Computed values

[DFT-r2SCAN] silicon diphosphate (P63/m, No. 176): ε_STH − ε_VBM = 2.52 eV, self-trapping energy of the hole polaron = 0.873 eV
[DFT-r2SCAN] Na2Mo3Te3O16 (C2): ε_STH − ε_VBM = 1.31 eV, self-trapping energy of the hole polaron = 0.45 eV
[DFT-r2SCAN] potassium tetracyanothallate(III) (I41/a, No. 88): ε_STH − ε_VBM = 5.44 eV, self-trapping energy of the hole polaron = 2.15 eV
[DFT-r2SCAN] Ag2W2O7 (P-1): ε_STH − ε_VBM = 0.57 eV, self-trapping energy of the hole polaron = 0.213 eV
[DFT-r2SCAN] La3BiO6 (lanthanum bismuth oxide) (R-3, No. 148): ε_STH − ε_VBM = 1.93 eV, self-trapping energy of the hole polaron = 0.863 eV
[DFT-r2SCAN] MgZr2O5 (magnesium zirconium oxide) (Cmcm, No. 63): ε_STH − ε_VBM = 2.30 eV, self-trapping energy of the hole polaron = 0.767 eV
[DFT-r2SCAN] Mg3Se2S (Cc): ε_STH − ε_VBM = 0.63 eV, self-trapping energy of the hole polaron = 0.18 eV
[r2SCAN+rVV10] carbon dioxide (R-3c, No. 167): ε_STH − ε_VBM = 0.69 eV, self-trapping energy of the hole polaron = 0.112 eV
[DFT-r2SCAN] potassium tetratitanate (C2/m, No. 12): ε_STH − ε_VBM = 2.21 eV, self-trapping energy of the hole polaron = 0.91 eV
[DFT-r2SCAN] potassium aluminium sulfate (P-3m1, No. 164): ε_STH − ε_VBM = 2.72 eV, self-trapping energy of the hole polaron = 1.048 eV
[DFT-r2SCAN] CsNbB2O6 (Pmn21, No. 31): ε_STH − ε_VBM = 2.46 eV, self-trapping energy of the hole polaron = 0.859 eV
[DFT-r2SCAN] calcium carbodiimide (R-3m, No. 166): ε_STH − ε_VBM = 0.87 eV, self-trapping energy of the hole polaron = 0.16 eV
[r2SCAN+rVV10] NH4PbBr3 (Pnma, No. 62): ε_STH − ε_VBM = 1.04 eV, self-trapping energy of the hole polaron = 0.371 eV
[DFT-r2SCAN] Zr3SiO8 (I-42m): ε_STH − ε_VBM = 1.46 eV, self-trapping energy of the hole polaron = 0.493 eV
[DFT-r2SCAN] ZrWO5 (zirconium tungsten oxide) (C2/c, No. 15): ε_STH − ε_VBM = 2.19 eV, self-trapping energy of the hole polaron = 0.78 eV
[DFT-r2SCAN] Ra3GeO5 (I4/mcm, No. 140): ε_STH − ε_VBM = 1.34 eV, self-trapping energy of the hole polaron = 0.52 eV
[DFT-r2SCAN] Ba2PN3 (Cmce, No. 64): ε_STH − ε_VBM = 0.56 eV, self-trapping energy of the hole polaron = 0.11 eV
[DFT-r2SCAN] scandium dioxide (C2/m, No. 12): ε_STH − ε_VBM = 1.65 eV, self-trapping energy of the hole polaron = 0.615 eV
[DFT-r2SCAN] alpha-trilithium hexahydroaluminate: ε_STH − ε_VBM = 0.90 eV, self-trapping energy of the hole polaron = 0.353 eV
[DFT-r2SCAN] minrecordite (CaZn(CO3)2): ε_STH − ε_VBM = 1.90 eV, self-trapping energy of the hole polaron = 0.773 eV
[r2SCAN+rVV10] Au(TeO3)Cl (P-1, No. 2): ε_STH − ε_VBM = 0.82 eV, self-trapping energy of the hole polaron = 0.30 eV
[r2SCAN+rVV10] C12F12 (P63/m): ε_STH − ε_VBM = 3.32 eV, self-trapping energy of the hole polaron = 1.206 eV
[DFT-r2SCAN] GaTaO4 (C2/m): ε_STH − ε_VBM = 2.07 eV, self-trapping energy of the hole polaron = 0.723 eV
[DFT-r2SCAN] Ba2CaO3 (barium calcium oxide) (P-3m1, No. 164): ε_STH − ε_VBM = 1.33 eV, self-trapping energy of the hole polaron = 0.498 eV